First-principles data

formula; space group; case; method; remark; result
tetragonal ThOSe; P4/nmm; hole-type charge carriers; r2SCAN + SOC; The undoped crystal's own electrons and holes change the coefficient by 10 μV/K or more up to 10¹⁸ per cm³ at 900 K, and the second set's often at heavier doping and lower temperature too. Those values hang on the gap, and on giving electrons and holes the same relaxation time. r2SCAN usually makes a gap too narrow. HSE06 gives these bands a gap of 1.36 eV; "Seebeck coefficient at 900 K and a carrier concentration of 1e+18 cm⁻³ 591 μV/K; Seebeck coefficient at 900 K and a carrier concentration of 1e+19 cm⁻³ 409 μV/K; Seebeck coefficient at 900 K and a carrier concentration of 1e+20 cm⁻³ 226 μV/K; Seebeck coefficient at 900 K and a carrier concentration of 1e+21 cm⁻³ 85 μV/K"
rhombohedral Bi3O4F; R-3m; hole-type charge carriers; HSE06 + SOC; -; "Seebeck coefficient at 900 K and a carrier concentration of 1e+18 cm⁻³ 835 μV/K; Seebeck coefficient at 900 K and a carrier concentration of 1e+19 cm⁻³ 637 μV/K; Seebeck coefficient at 900 K and a carrier concentration of 1e+20 cm⁻³ 438 μV/K; Seebeck coefficient at 900 K and a carrier concentration of 1e+21 cm⁻³ 241 μV/K"
monoclinic HfK2F6; C2/c; hole-type charge carriers; HSE06 + SOC; The holes are so heavy that they may hop rather than move in bands, which the calculation assumes; "Seebeck coefficient at 900 K and a carrier concentration of 1e+18 cm⁻³ 835 μV/K; Seebeck coefficient at 900 K and a carrier concentration of 1e+19 cm⁻³ 637 μV/K; Seebeck coefficient at 900 K and a carrier concentration of 1e+20 cm⁻³ 438 μV/K; Seebeck coefficient at 900 K and a carrier concentration of 1e+21 cm⁻³ 236 μV/K"
monoclinic Zn2HgSe3; Cc; hole-type charge carriers; HSE06 + SOC; -; "Seebeck coefficient at 900 K and a carrier concentration of 1e+18 cm⁻³ 660 μV/K; Seebeck coefficient at 900 K and a carrier concentration of 1e+19 cm⁻³ 463 μV/K; Seebeck coefficient at 900 K and a carrier concentration of 1e+20 cm⁻³ 272 μV/K; Seebeck coefficient at 900 K and a carrier concentration of 1e+21 cm⁻³ 116 μV/K"
cubic HfBa6O8; Fm-3m; hole-type charge carriers; HSE06 + SOC; -; "Seebeck coefficient at 900 K and a carrier concentration of 1e+18 cm⁻³ 827 μV/K; Seebeck coefficient at 900 K and a carrier concentration of 1e+19 cm⁻³ 629 μV/K; Seebeck coefficient at 900 K and a carrier concentration of 1e+20 cm⁻³ 431 μV/K; Seebeck coefficient at 900 K and a carrier concentration of 1e+21 cm⁻³ 237 μV/K"
monoclinic GaCd2CuS4; Cm; hole-type charge carriers; r2SCAN + SOC; The undoped crystal's own electrons and holes change the coefficient by 10 μV/K or more up to 10¹⁸ per cm³ at 300 K, up to 10¹⁹ at 600 K and up to 10²⁰ at 900 K, and the second set's often at heavier doping and lower temperature too. Those values, of which some even have their sign reversed, hang on the gap, and on giving electrons and holes the same relaxation time. r2SCAN usually makes a gap too narrow. HSE06 gives these bands a gap of 1.13 eV; "Seebeck coefficient at 900 K and a carrier concentration of 1e+18 cm⁻³ -125 μV/K; Seebeck coefficient at 900 K and a carrier concentration of 1e+19 cm⁻³ -72 μV/K; Seebeck coefficient at 900 K and a carrier concentration of 1e+20 cm⁻³ 257 μV/K; Seebeck coefficient at 900 K and a carrier concentration of 1e+21 cm⁻³ 144 μV/K"
orthorhombic KClO4; -; hole-type charge carriers; r2SCAN + SOC; The holes are so heavy that they may hop rather than move in bands, which the calculation assumes; "Seebeck coefficient at 900 K and a carrier concentration of 1e+18 cm⁻³ 922 μV/K; Seebeck coefficient at 900 K and a carrier concentration of 1e+19 cm⁻³ 724 μV/K; Seebeck coefficient at 900 K and a carrier concentration of 1e+20 cm⁻³ 525 μV/K; Seebeck coefficient at 900 K and a carrier concentration of 1e+21 cm⁻³ 327 μV/K"
tetragonal Hf2La2O5S2; I4/mmm; hole-type charge carriers; r2SCAN + SOC; -; "Seebeck coefficient at 900 K and a carrier concentration of 1e+18 cm⁻³ 708 μV/K; Seebeck coefficient at 900 K and a carrier concentration of 1e+19 cm⁻³ 511 μV/K; Seebeck coefficient at 900 K and a carrier concentration of 1e+20 cm⁻³ 319 μV/K; Seebeck coefficient at 900 K and a carrier concentration of 1e+21 cm⁻³ 163 μV/K"
LiBNH5; Pbca; electrons; r2SCAN + SOC; -; "Seebeck coefficient at 900 K and a carrier concentration of 1e+18 cm⁻³ -572 μV/K; Seebeck coefficient at 900 K and a carrier concentration of 1e+19 cm⁻³ -375 μV/K; Seebeck coefficient at 900 K and a carrier concentration of 1e+20 cm⁻³ -187 μV/K"
SrSnSeS; Pmm2; electrons; HSE06 + SOC; -; "Seebeck coefficient at 900 K and a carrier concentration of 1e+18 cm⁻³ -93 μV/K; Seebeck coefficient at 900 K and a carrier concentration of 1e+19 cm⁻³ -276 μV/K; Seebeck coefficient at 900 K and a carrier concentration of 1e+20 cm⁻³ -132 μV/K"
orthorhombic Ba4AsPO; Cmcm; hole-type charge carriers; HSE06 + SOC; -; "Seebeck coefficient at 900 K and a carrier concentration of 1e+18 cm⁻³ 662 μV/K; Seebeck coefficient at 900 K and a carrier concentration of 1e+19 cm⁻³ 470 μV/K; Seebeck coefficient at 900 K and a carrier concentration of 1e+20 cm⁻³ 284 μV/K; Seebeck coefficient at 900 K and a carrier concentration of 1e+21 cm⁻³ 136 μV/K"
rhombohedral Rh2S3O12; R-3; hole-type charge carriers; HSE06 + SOC; The holes are so heavy that they may hop rather than move in bands, which the calculation assumes; "Seebeck coefficient at 900 K and a carrier concentration of 1e+18 cm⁻³ 851 μV/K; Seebeck coefficient at 900 K and a carrier concentration of 1e+19 cm⁻³ 653 μV/K; Seebeck coefficient at 900 K and a carrier concentration of 1e+20 cm⁻³ 454 μV/K; Seebeck coefficient at 900 K and a carrier concentration of 1e+21 cm⁻³ 256 μV/K"